Simulation summary

| Compound | System | Theory | Remark | Thermochemical threshold energy at 0 K [eV] |
|---|---|---|---|---|
| dissociative ionization of gaseous SnF2(NH2) to SnF2⁺ + NH2 + 2e⁻ by electron impact | - | r2SCAN-D4//ωB97X-D3(BJ) | not checked against measurements | 12.01 |
| the gas-phase dissociative ionization e⁻ + CoCl(CO)3 → CoCl(CO)2 + CO⁺ + 2 e⁻ | - | B2GP-PLYP-D3(BJ)//ωB97X-D3(BJ) | not checked against measurements; a ground state's spin is unsure | 15.11 |
| gas-phase dissociative ionization e⁻ + IrCp(C4H6) → Ir(C4H6) + Cp⁺ + 2 e⁻ | ligand: butadiene | r2SCAN-D4//ωB97X-D3(BJ) | not checked against measurements | 13.42 |
| the gas-phase dissociative electron attachment e⁻ + Ir(O)H → IrO⁻ + H | - | CCSD(T)//ωB97X-D3(BJ) | not checked against measurements; some of this molecule's thresholds have a large triples correction | 0.94 |
| gas-phase dissociative electron attachment e⁻ + HfCp2(OMe)2 → HfCp2(OMe)⁻ + OCH3 | - | ωB97M-V//ωB97X-D3(BJ) | not checked against measurements | 4.36 |
| process e⁻ + SnF2(NH2)2 → SnF2(NH2) + NH2⁻ (dissociative attachment, gas phase) | - | CCSD(T)//ωB97X-D3(BJ) | not checked against measurements | 2.46 |
| the gas-phase ion-pair formation e⁻ + MoO2(Me-amd)2 → MoO2(Me-amd)⁺ + Me-amd⁻ + e⁻ | Me-amd: N,N'-dimethylacetamidinato | B2GP-PLYP-D3(BJ)//ωB97X-D3(BJ) | not checked against measurements | 8.50 |
| Cl⁻ production by DEA to gas-phase MoF5Cl with MoF5 as the neutral fragment | - | B2GP-PLYP-D3(BJ)//ωB97X-D3(BJ) | not checked against measurements | -1.35 |
| gas-phase dissociative electron attachment e⁻ + Rh(hfac)(CO)2 → Rh(hfac)(CO)⁻ + CO | hfac: hexafluoroacetylacetonato | ωB97M-V//ωB97X-D3(BJ) | not checked against measurements | -0.22 |
| the gas-phase dissociative electron attachment e⁻ + GaMe(PH3) → Ga(PH3) + CH3⁻ | - | CCSD(T)//ωB97X-D3(BJ) | not checked against measurements | 2.55 |
| dissociative electron ionisation of an isolated BaS molecule (products: Ba, S⁺, 2 e⁻) | - | PBE0-D3(BJ)//ωB97X-D3(BJ) | not checked against measurements | 15.02 |
| the gas-phase dissociative ionization e⁻ + BF(OH)2 → B(OH)2⁺ + F + 2 e⁻ | - | B2GP-PLYP-D3(BJ)//ωB97X-D3(BJ) | not checked against measurements | 13.91 |
| gas-phase ion-pair process e⁻ + GaCl(OH)2 → GaCl(OH)⁺ + OH⁻ + e⁻ | - | CCSD(T)//ωB97X-D3(BJ) | not checked against measurements | 10.58 |
| the gas-phase ion-pair formation e⁻ + Mo(PF3)2 → Mo(PF3)⁺ + PF3⁻ + e⁻ | - | ωB97M-V//ωB97X-D3(BJ) | not checked against measurements; a ground state's spin is unsure | 7.88 |
| electron-impact polar dissociation of Ru(OH) gas to OH⁻ + Ru⁺ | - | r2SCAN-D4//ωB97X-D3(BJ) | not checked against measurements; an atom's spin-orbit lowering may be too small | 9.25 |
| gas-phase dissociative ionization e⁻ + AlMe2(NCO) → AlMe2⁺ + NCO + 2 e⁻ | - | CCSD(T)//ωB97X-D3(BJ) | not checked against measurements | 11.67 |